LuSc2InGaN5 (space group Imm2) by GGA-PBEsol (remark: doubtful: the cell and its end members may not have kept one structure) -> ΔE$_{mix}$ vs. Imm2 Sc$_3$InGaN$_5$ and Imm2 Lu$_3$InGaN$_5$ 14.76 meV per atom